Simulation summary

r²SCAN ΔSCF on r²SCAN+rVV10 geometries gives a surface As atom (bonded to 3 In, and to Hf of the adsorbate; 0.4 Å below the adsorbate-free surface's top heavy atom) beside the adsorbed product of the step HfCl4 → HfCl3* + Cl* on bare InAs(110) (coverage 0.64 per nm²) (remark: its lab check passed, but had no case like this; the product may have lower forms) an As 3d5/2 binding energy shift relative to the substrate peak of 0.25 eV, a ΔBE_initial(As 3d5/2) vs. substrate peak of -0.01 eV and a screening component of the substrate-referenced arsenic 3d5/2 binding-energy shift of 0.26 eV.
r²SCAN ΔSCF on r²SCAN+rVV10 geometries gives a surface As atom (bonded to 3 Ga, and to Al of the adsorbate; 0.2 Å below the adsorbate-free surface's top heavy atom) beside intact adsorbed AlMe2Cl on clean (110) surface of GaAs (coverage = 0.74/nm2) (remark: its lab check passed, but had no case like this) an As 3d5/2 binding energy shift relative to the substrate peak of 0.18 eV, a ΔBE_initial(As 3d5/2) vs. substrate peak of 0.00 eV and a screening component of the substrate-referenced arsenic 3d5/2 binding-energy shift of 0.18 eV.